compound	symmetry	functional	result
Cs1 I1 O4	Pnma	r2SCAN	cV(298 K) 0.368 J/g·K
K3SbS3	P213	r2SCAN+rVV10	one-dimensional rms displacement of K atoms at 0 K 0.066 Å; one-dimensional rms displacement of Sb atoms at 0 K 0.045 Å; one-dimensional rms displacement of S atoms at 0 K 0.062 Å